DFT results

compound; space group; theory; remark; result
ordered Ni3Ga0.5Al0.5; P4/mmm; r2SCAN; -; mean atomic volume 11.0 Å³ per atom
Pa2AsS; P4/mmm; r2SCAN; the magnetic order is undecided; "maximum local magnetic moment 0.47 Bohr magnetons; μ_0M_s 0.10 T; abs((N_↑ − N_↓)/(N_↑ + N_↓)) at EF 46 %; lowest energy among non-FM spin configurations, referenced to FM 2.6 meV per magnetic atom"
SrMnN2; P21/c; r2SCAN; -; mean atomic volume 14.4 Å³ per atom
NiNb2N4; P4122; r2SCAN; -; mean atomic volume 11.8 Å³ per atom
SrCaSc2O5; Pnma; r2SCAN; -; net spin moment 0.00 μB/atom
CrNbRuSe6; R3m; r2SCAN+rVV10; -; "volumetric mass density 6.26 g/cc; E_compound − E_competing phases 81 meV per atom; cohesive energy (E_coh) 4.39 eV/atom; N(EF) 0.30 per eV per atom"
SrAg5Bi3; P3; r2SCAN; -; ΔEf -0.20 eV/atom
PdRuMoO6; P-1; r2SCAN; -; "volumetric mass density 6.50 g/cc; E_compound − E_competing phases 130 meV per atom; cohesive energy (E_coh) 4.99 eV/atom; N(EF) 0.21 per eV per atom"